Calculated properties

We ran HSE06//r²SCAN+rVV10 on Br-substituted H/4H-SiC(000-1) (one H atop each outermost C, 12.2 H per nm² replaced) (0.98 nm^2 surface supercell) (remark: a rebuilt layer, which a real surface needn't reach; on the hexagonally stacked one of this polytype's two terraces; r2SCAN+rVV10 missed its lab check on level shifts) and found that its valence-band maximum (VBM) of the upper half-slab on the absolute vacuum scale is -4.47 eV and its lowest unoccupied state in the upper half of the slab, referenced to the vacuum level is -3.35 eV.

We ran rev-vdW-DF2 on the reaction Ni(tmeda)Cl2* → Ni(tmeda)Cl* + Cl* on Al/Ni-terminated NiAl(110) precovered with 21.9 Ni per nm² (1.64 nm² cell, tmeda: tetramethylethylenediamine) (remark: this method missed its lab check on clean surfaces' barriers; further bonds break past the saddle) and found that its TS energy vs. gas-phase reactant is -2.51 eV and its transition-state energy relative to that on the clean surface, both referenced to the gas phase is -1.13 eV.

When the Pt_Al defect in α-alumina (space group R-3c) (charge -1, spin 1, about C3 symmetry, nucleus: Pt with 6 O at 2.09 to 2.22 Å, part of the defect and with the most spin) is calculated with HSE06 (remark: transition-metal guests' couplings missed their lab check; much of the isotropic part may be the PAW potential's error; the orbital term is left out, and may be large), the smallest-magnitude principal value of the ¹⁹⁵Pt hyperfine tensor is -1402 MHz, the intermediate-magnitude principal value of the ¹⁹⁵Pt hyperfine tensor is -1402 MHz, the largest-magnitude principal value of the ¹⁹⁵Pt hyperfine tensor is -1477 MHz and the core-polarization term of ¹⁹⁵Pt A_iso is -1417 MHz.

We ran transition-state theory on RPBE//r²SCAN+rVV10 on the reaction Si-H* + SbCl3 → Si-SbCl2* + HCl (ligand exchange on a hydrogen-ended surface) on H-saturated Si(100)-(2×1) dimer surface, one H per dimer atom (periodic surface cell, 1.18 nm²) (remark: not checked against measurements; a lower path may exist) and found that its log10 of the number of barrier crossings per second per free site from the gas at 1 Torr, 100 °C is -25.5, its log10 of the number of barrier crossings per second per free site from the gas at 1 Torr, 200 °C is -19.8, its log10 of the number of barrier crossings per second per free site from the gas at 1 Torr, 300 °C is -16.0 and its log10 of the number of barrier crossings per second per free site from the gas at 1 Torr, 400 °C is -13.3.

When oxygen on the arsenic sublattice at the As-core 30° Shockley partial dislocation in boron arsenide (BAs) (space group F-43m) (Burgers vector 1/6⟨112⟩, line along ⟨110⟩, glide plane (111), core structure: glide set, with its core atoms paired along the line, one defect per 13.5 Å of line) is calculated with dielectric-dependent r²SCAN hybrid on r²SCAN geometries (remark: the same calculation in r2SCAN missed its lab check in Si; includes the potential of a charged line, which depends on the cell; an electronic state is unsure), the segregation energy from the bulk (charge state 0) to the dislocation core (charge state -1), Fermi level at mid-gap, sign chosen so that positive means attraction is 2.71 eV.

We ran r²SCAN+rVV10 on a gain peak (mostly the umbrella of CH3 bonded to C) in the infrared difference spectrum (after less before, reacting groups only, field normal to the surface, 20 cm-1 line width) of the step Pt(MeCp)Me3 → Pt(MeCp)Me2* + Me* on bare Ir(111) (1.0 nm² cell) (remark: not checked against measurements; other bonds also changed, which the equation doesn't show; the product may have lower forms) and found that its per-cell gain in infrared absorption intensity, given as that of one equally tall line is 2.7 km/mol.

We ran r2SCAN on the recoil ejection of F from the surface of clean Mo(110) surface after addition of 21.5 F/nm² (T = 0 K, cell area A = 0.84 nm², outward recoil ⊥ surface, outermost F bound to 1 surface Mo) (remark: this method missed its lab check on differences between elements' cohesive energies) and found that its E_removal (neutral F to infinite separation, unrelaxed) is 5.26 eV.

We ran HSE06 on the Al_Zr–N_O pair in monoclinic zirconia (charge -1, spin 1/2, on the O site with 3 Zr at a mean 2.09 Å, about C1 symmetry, nucleus: Zr with 6 O at 2.05 to 2.31 Å and 1 N at 2.22 Å, 2.22 Å from the atom with the most spin) (remark: this charge is never the stable one; the isotropic part lacks core polarization) and found that its ⁹¹Zr anisotropic hyperfine coupling constant b (A∥ = a + 2b) is -0.61 MHz.

We ran r2SCAN on a Ga atom (bonded to 5 O; 2.51 Å from the defect) at an O vacancy holding one H (charge +1; as H on metal; the missing O was bonded to 3 Ga; nearest metals Ga at 1.6 Å, Ga at 2.7 Å, Ga at 3.2 Å, Ga at 3.4 Å and Zn at 3.4 Å) in non-crystalline Ga-Zn oxide of metal composition Ga:Zn = 2:1 (remark: such values missed their lab check; a learned potential made the glass) and found that its nuclear quadrupole coupling constant C_Q of ⁷¹Ga is 24.1 MHz and its electric field gradient asymmetry parameter is 0.43.

We ran HSE06 (partly with r²SCAN force constants) + T-matrix and Boltzmann transport on the Ge_Zn defect in cubic zinc selenide (q = +2, n_def = 1 × 10²⁰ cm⁻³, no scattering by free carriers) (remark: the same calculation in r2SCAN missed its lab check on dopants that give free carriers; the defect's scattering is probably a little low; the change in the bonds probably reaches beyond the atoms calculated) and found that its lattice thermal conductivity at 300 K with defect scattering from force-constant changes only is 13.6 W/(m K).

We ran HSE06 on r²SCAN geometries on P63mc 4H-SiC with 6.25% Tl occupancy of the Si sublattice (3.0×10²¹ cm⁻³) (r2SCAN cell dimensions of the dopant-free crystal, periodic neutral dopants, h site 4-fold coordinated by C, local point group 3m, spin-orbit effects excluded) (remark: not checked against measurements) and found that its computed undoped band-gap energy E_g0 is 3.137 eV.

When Ta(NH3)Cl2* + CH3* formation from Ta(CH3)(NH3)Cl2* on the (10-11) plane of ε-TaN with a terminating N layer is calculated with rev-vdW-DF2 (remark: this method puts whole depositions too far uphill), the ΔE_rxn (species adsorbed separately) is -0.26 eV.